Calculated properties

- rutile tin(IV) oxide, magnesium substitutional on tin, charge 0, spin 1, about C2v symmetry, nucleus: Sn with 6 O at 1.99 to 2.18 Å, 2.18 Å from the atom with the most spin, mean of 2 alike: PBEsol on HSE06 geometries (remark: not a gapped ground state in this method; the isotropic part lacks core polarization) isotropic component of the tin-119 hyperfine tensor 87.0 MHz, anisotropic ¹¹⁹Sn hyperfine coupling constant b (A∥ = a + 2b) 2.32 MHz